First-principles data

- [FeCl2(OH)(H2O)2]- in aqueous media, trigonal bipyramidal, quintet: ωB97M-V/SMD//B3LYP-D4 with no outer waters IAO charge on Fe 1.30 e, mean IAO ligand charge ⟨q(Cl)⟩ -0.81 e, net charge of the coordinated OH group in the intrinsic atomic orbital basis -0.78 e, mean IAO charge of the aqua ligands 0.05 e, charge of the most positive hydrogen atom in the intrinsic atomic orbital basis 0.418 e, net spin population (α − β) on Fe 3.73